- Hf2TiZrN4 in I-4m2, no. 119: GGA-PBEsol volume 11.1 Å³/atom